Simulation summary

rhombohedral perovskite lanthanum aluminate, substitutional silicon impurity at the aluminum site paired with a substitutional magnesium impurity at the aluminum site, charge 0, atom: Mg with 6 O at 1.99 to 2.06 Å, part of the defect by HSE06 ΔSCF on r2SCAN geometries (remark: such values missed their lab check, which had only other elements; the frozen core may make Mg's shifts 10 to 20% too large) => Mg 2p core-level binding energy shift relative to substitutional Mg on the Al site in charge state -1 0.27 eV